Computed values

We ran DFT-HSE06 on chalcopyrite CuBSe2 and found that its atomic volume is 17.0 Å3/atom.
We ran mTASK on CdInAlSe4 (I-4) (remark: doubtful) and found that its hole conductivity effective mass (directional harmonic mean) is 0.507 mₑ.
When LaZn3Ge (I4mm) is calculated with DFT (LDA), the DOS near EF (about ±0.2 eV) is 0.265 states/eV per atom.
When Hg2Mg2Se3Te (P-4m2) (+1.6% biaxial strain in the (100) plane) is calculated with DFT-PBEsol, the energy relative to the unstrained structure is 3.114 meV per atom and the mean biaxial stress (tension positive) is 1.098 GPa.
We ran HLE16 on ScC3O6H3 (R3m) (remark: doubtful) and found that its hole conductivity effective mass (directional harmonic mean) is 1.933 mₑ.
We ran DFT-r2SCAN on AuPO4 (C2/c) and found that its ΔEf is -1.44 eV/atom.
When ordered AlP0.4As0.6 (I-4m2) is calculated with DFT-r2SCAN, the atomic volume is 21.9 Å3/atom.
We ran DFT-HSE06 on Ba2ScAuO6 (Fm-3m) (on the lattice of Ba2YAuO6) and found that its calculated minimum direct energy gap is 2.579 eV.